compound, case, method, remark, Fermi contact hyperfine coupling of ⁵³Cr [MHz], ⁵³Cr dipolar hyperfine coupling A_dip (A∥ = A_iso + 2A_dip) [MHz]
c-Si, "substitutional Zn dopant adjacent to Cr at an interstitial site (Zn_Si–Crᵢ), charge +1, spin 3/2, about C3v symmetry, nucleus: Cr with 1 Zn at 2.45 Å and 9 Si at 2.57 to 2.87 Å, part of the defect and with the most spin", DFT-HSE06, "transition-metal guests' couplings missed their lab check; may be spin-contaminated; the orbital term is left out, and may be large", 17.5, 1.52